Computed values

Within rev-vdW-DF2, TiSn$_3$S$_3$Se$_5$ (P3m1, #156) is found to have a volume per atom of 24.1 A^3/atom.